Calculated properties

* TaIrCo4 [F-43m]: DFT-HSE06 density of states N(E) averaged over approximately E_F ± 0.2 eV 0.449 states/eV per atom, spin polarisation of the electronic states near the Fermi level -80.11 %, largest on-site spin moment 2.144 Bohr magnetons
* PtPdTe₃Se [P3m1, No. 156]: PBEsol+DMFT calculated E_g 0.0 eV
* C5H10N2NiO8 [P-1], at 4 GPa: DD-RSH-CAM calculated E_g 5.8 eV
* thallium gallium oxide TlGaO₂ [Ima2, No. 46]: DFT-HSE06 calculated E_g^dir 3.483 eV
* CdZn₄Se₃Te₂ [Cm, No. 8], (001) biaxial strain, ε = +0.8%: Stillinger-Weber (force field) volume 26 Å^3/atom
* zirconium vanadium carbide ZrV₂C [Cmcm, No. 63], (010) biaxial strain, ε_∥ = +2.4%, ε_⊥ = 0: DFT-r2SCAN density of states N(E) averaged over approximately E_F ± 0.2 eV 0.724 states/eV per atom, E_strained − E_unstrained 22.14 meV per atom, average of the two in-plane principal stresses (tension taken as positive) 10.97 GPa
* cadmium osmium bromide CdOsBr₆ [R3̄, No. 148]: DFT-r2SCAN volume 27 Å^3/atom
* Pb3CdTe4 [R-3m], +2.4% biaxial strain in the (0001) plane, other dimensions held: DFT-HSE06 electron band mass 0.15 m0